4H-SiC (P63mc), Si on C's site next to Ti on Si's site, 4H polytype, charge -1, spin 1/2, on the quasi-cubic site of C and the quasi-cubic site of Si, about Cs symmetry, nucleus: Si with 4 C at 1.83 to 1.90 Å, 3.23 Å from the atom with the most spin, mean of 2 alike / r2SCAN on HSE06 geometries (remark: a mean over unlike nuclei or directions; the isotropic part lacks core polarization) / isotropic HFCC of ²⁹Si: -25.4 MHz / ²⁹Si dipolar hyperfine coupling T (A∥ = a_iso + 2T): -1.09 MHz
reaction 2 Ni(dmap)2(g) + 13 AlH(CH3)2(g) → Ni2Al3(s) + 4 Al(dmap)(CH3)2(g) + 6 Al(CH3)3(g) + 13/2 H2(g), dmap: 1-dimethylamino-2-propoxide / r2SCAN+rVV10//rev-vdW-DF2 (remark: this method missed its lab check, putting depositions too far uphill) / reaction energy (electronic): -18.02 eV / ΔG at 200 °C with each gas at 1 bar: -16.97 eV / ΔG at 300 °C with each gas at 1 bar: -16.83 eV / ΔG at 400 °C with each gas at 1 bar: -16.69 eV
clean nickel (111) surface, ordered monolayer of the alkyne C14H26 (R-C≡CH → RCC* + ½ H2, R = dodecyl), 5.5 molecules per square nanometre, with 2 in the computational cell / BEEF-vdW on rev-vdW-DF2 geometries (remark: not checked against measurements; uncertain by about 0.2 μB) / adsorption-induced change in the spin magnetic moment of the ferromagnetic slab: -1.0 μB per molecule
interstitial H near the interface of amorphous Al2O3 on amorphous SiO2, 3.6 Å into the amorphous SiO2 from interface 1, bonded to 1 O at charge +1, bonded to 1 Si at charge -1 / r2SCAN (remark: one site in one model; its depth differs with its charge; the same calculation in HSE06 missed its lab check) / U_eff (q = 0): -2.97 eV
amorphous indium-zinc oxide (2:1 In:Zn), O atom (bonded to 3 In; 3.76 Å from the defect) at an O vacancy (charge +2; the missing O was bonded to 3 In; nearest metals In at 2.4 Å, In at 2.5 Å, Zn at 2.8 Å, In at 3.2 Å and In at 3.4 Å) / r2SCAN (remark: such values missed their lab check; a learned potential made the glass) / ¹⁷O C_Q: 4.38 MHz / η (EFG): 0.51
w-AlN, pair made of Hf incorporated on the Al sublattice and the H interstitial, charge +1, spin 1/2, about Cs symmetry, nucleus: Al with 4 N at 1.88 to 1.90 Å, 3.63 Å from the atom with the most spin / DD-PBE0 on HSE06 geometries (remark: this charge is never the stable one; the isotropic part lacks core polarization) / ²⁷Al isotropic hyperfine coupling constant: 8.11 MHz / axial part b of the aluminum-27 hyperfine interaction (A∥ = A_iso + 2b): 0.81 MHz
perovskite SrZrO3 with 1 Zn and 2 Ta both substituting for Zr per 8 formula units, lowest-energy config. found, stress = 0, SG P-1, pseudocubic a ≤ b ≤ c / PBEsol on r2SCAN+rVV10 geometries (remark: not checked against measurements) / avg. Ta Born effective charge (BEC, aa component): 7.09 e / average Ta Born charge Z* parallel to b: 6.71 e / average c-axis Born charge of tantalum: 6.69 e / avg. Zr Born effective charge (BEC, aa component): 5.92 e / average Zr Born charge Z* parallel to b: 6.00 e / average c-axis Born charge of zirconium: 5.99 e
first-formed intermediate of Si-Si bond scission in SiF3-SiH2F (cluster model of silicon) by OH⁻ in aqueous solution, 3 further explicit waters, etchant at 1 mol/L, associative path; at this point: adduct / ωB97M-V/SMD//B3LYP-D4 / WBI(Si–Si_leaving): 0.85 / central Si atomic charge (IAO): 1.64 e / q_IAO(leaving Si): 0.76 e / Wiberg index of the Si–O bond just formed: 0.71
(111) facet of In2O3 in the bixbyite structure, hydroxylated to 3.4 bridging OH per nm², surface O atom (bonded to 2 In, and to Si of the adsorbate; level with the adsorbate-free surface's top heavy atom) beside the adsorbed product of the step O-H* + SiH(NMe2)3 → O-SiH(NMe2)2* + HNMe2, θ = 0.56 nm⁻² / HSE06 ΔSCF on r2SCAN+rVV10 geometries (remark: its lab check passed, but had no case like this; the product may have lower forms) / EB(O 1s) (adsorbate-free surface E_vac = 0, calibrated to one experimental line): 534.85 eV / oxygen 1s core-electron binding energy shift (ΔCEBE) from the same level in the substrate: 1.02 eV
H-terminated Si0.5Ge0.5(100)-(2×1) (one H per dimer atom), surface Si atom (bonded to Si and 2 Ge, and to O of the adsorbate; level with the adsorbate-free surface's top heavy atom) beside reacted HCHO (turned into CH3O (with H from the slab, on Si)), θ = 0.82 nm⁻² / r2SCAN ΔSCF on r2SCAN+rVV10 geometries (remark: one random arrangement of the alloy; other products may be lower) / EB(Si 2p3/2) (adsorbate-free surface E_vac = 0, calibrated to one experimental line): 104.73 eV / silicon 2p3/2 core-electron binding energy shift (ΔCEBE) from the same level in the substrate: 0.78 eV / initial-state part of BE(Si 2p3/2) − BE(substrate Si 2p3/2): 0.43 eV / core-hole screening contribution to the Si 2p3/2 BE shift relative to the substrate signal: 0.35 eV
AlIr (Pm-3m), vacancy-mediated Mn diffusion, replacing aluminum, with an aluminum-site vacancy as its partner / optB86b-vdW on r2SCAN geometries (remark: not checked against measurements; activation energies built on it missed their lab check) / migration barrier in all three dimensions: 2.82 eV / energy of the highest solute–vacancy exchange transition state above the lowest-energy solute–vacancy pair: 2.82 eV
the reaction SiH(CH3)3* → SiH(CH3)2* + CH3* on Ir(111) precovered with 7.8 Cl per nm², 1.03 nm² cell / harmonic transition-state theory on optB88-vdW//rev-vdW-DF2 (remark: the same calculation in rev-vdW-DF2 missed its lab check on clean surfaces' barriers; the saddle has no imaginary mode on a rigid slab; the layer rearranges into a higher form than its reference, and a lower one may exist; the search may have missed a lower arrangement of the layer; the saddle is mainly another motion than the bond's breaking; may be too fast, as any rise to the separated fragments isn't counted) / 200 °C forward rate constant, log10(k/s⁻¹): -17.3 / 300 °C forward rate constant, log10(k/s⁻¹): -12.5 / 400 °C forward rate constant, log10(k/s⁻¹): -9.1 / log10 of the reactive sticking coefficient at 300 °C, neglecting site blocking by the layer: -24.5
MoOCl4 on an initially clean (111) surface of CoSi2, topmost layers Si-Co-Si, undissociated, 0.91 molecules/nm² / vdW-DF2 (remark: partly dissociated, with a bond stretched by over 18%; at best metastable, as a reacted form is lower in r2SCAN+rVV10) / shortest bond from adsorbate O to surface Si: 1.68 Å
baddeleyite-type HfO2, pair made of Al incorporated on the Hf sublattice and Si incorporated on the Hf sublattice, charge 0, spin 1/2, about C1 symmetry, nucleus: Hf with 7 O at 2.05 to 2.20 Å, 2.2 Å from the atom with the most spin / HSE06 (remark: a lower, rearranged state exists) / atomic spin population (Voronoi partitioning): -0.011 electrons / p contribution to the site's PAW-sphere spin magnetisation: -0.001 electrons / d-orbital spin population in the atom's PAW sphere: -0.010 electrons
amorphous Ga2O3, Ga atom (bonded to 4 O; 3.53 Å from the defect) at interstitial H (charge -1; as H on metal; nearest metals Ga at 1.5 Å, Ga at 2.5 Å, Ga at 2.8 Å, Ga at 3.2 Å and Ga at 3.4 Å) / HSE06 on r2SCAN geometries (remark: such values missed their lab check; a learned potential made the glass; usually not the lowest form at this charge) / nuclear quadrupole coupling constant C_Q of ⁷¹Ga: -17.8 MHz
zinc-blende GaAs (F-43m), pair made of Cu incorporated on the Ga sublattice and N incorporated on the As sublattice, charge-state-specific ground-state geometry / HSE06 (remark: the spin is unsure) / relaxation volume in charge state 0: -33.7 Å^3 / strain derivative of the formation energy in charge state 0 under tensile biaxial strain in the (001) plane: 175 meV/% / strain derivative of the defect formation energy for uniaxial stress along [110] (tensile strain positive), charge state 0, minimum over defect orientations: 54 meV/% / maximum ∂E_form/∂ε over orientations, uniaxial tension along [110] with lateral relaxation, charge state 0: 117 meV/%